{"compound": "1L-NbOI2 (NbOI2-type)", "system": "at +4% strain along the halogen-bridged axis with the other axis held, in a form with no polar shift, on the polar form's lattice", "method": "HSE06 on r2SCAN+rVV10 geometries", "remark": "not checked against measurements", "energy relative to the polar form [meV per 8-atom cell]": 52.11}
{"compound": "single layer of NbOI2-structured NbOFCl with Cl and F alternating on the bridging sites and the metal atoms paired across Cl", "system": "in a form that is antipolar, with alternate rows of cells reversed, on the polar form's lattice", "method": "DFT-PBEsol", "remark": "not checked against measurements", "energy relative to the polar form [meV per 8-atom cell]": -7.8}